DFT results

[r2SCAN + SOC] La2W3O12 (lanthanum(III) tungstate) in C2/c, hole carriers (remark: The holes are so heavy that they may hop rather than move in bands, which the calculation assumes): maximum PF/τ at 300 K = 8.0 ×10¹⁰ W/(m K² s), maximum PF/τ at 600 K = 9.9 ×10¹⁰ W/(m K² s), maximum PF/τ at 900 K = 9.9 ×10¹⁰ W/(m K² s)